Crystal & Space group & System & expt. & Method & Calculated band gap [eV] \\
\hline
Ta$_3$NbN$_4$O$_4$ & No. 8 & biaxial ε$_∥$ = -3%, (100) plane & - & HSE06@PBE & 3.46 \\
Sr$_2$LaNbO$_6$ & No. 123 & - & - & HSE06 hybrid DFT & 0.00 \\
TaNbO$_5$ & No. 11 & uniaxial strain ∥ [010]: +2.4% & - & PBE0@PBE & 4.23 \\
AlSb & - & - & band gap 1.6 eV (300 K) & HSE06@PBE & 1.78 \\